First-principles data

a substitutional aluminum impurity at the Σ5 (210)[001] symmetric tilt grain boundary in face-centered cubic copper (30-site bicrystal, 3.6 Å wide at its narrowest, GBs every 12 Å, one Al atom per 0.14 nm² of GB, strained along the GB normal at 0 K with lateral lattice constants fixed, ε = 0 at the pristine bicrystal length, positive = tensile) was studied in RPBE, where its normal stress (at 0% strain) equals -2.0 GPa, its normal stress (at 3% strain) equals 2.6 GPa, its normal stress (at 6% strain) equals 6.5 GPa, its normal stress (at 9% strain) equals 9.6 GPa, its normal stress (at 12% strain) equals 12.0 GPa and its normal stress (at 15% strain) equals 13.6 GPa.